Simulation summary

(10-10) YMg6Ca2 surface (space group P6/mmm), 7.9 Å thick film by LDA (remark: doubtful) → mean density of states in a window of roughly ±0.2 eV centred on E_F 1.067 states/eV per atom
(100) BiYSe surface (space group P4/nmm), 6.3 Å thick film by GGA-PBEsol (remark: doubtful) → mean density of states in a window of roughly ±0.2 eV centred on E_F 0.746 states/eV per atom